DFT results

| Crystal | Symmetry | Case | Theory | net spin moment [Bohr magnetons per atom] |
|---|---|---|---|---|
| Fe₂Ni₈PdPt | Pm, No. 6 | uniaxial [001] strain of -4.5% | DFT (LDA) | 0.9 |